crystal	system	method	remark	closest Ru-Al separation at the solute atom [Å]	closest Ru-Sc separation at the solute atom [Å]	site volume of the Ru solute from Voronoi tessellation [Å^3]
substitutional Ru on the Al site at the Al3Sc(111)/Ti(0001) coincidence interface	energetically most stable site, one solute per 0.87 nm², matched 1:4 in surface cells, 0° rotated, Ti at -1.6% and -1.6% strain	r2SCAN meta-GGA	an idealized interface, with no sites tried inside the Ti	2.76	2.78	15.9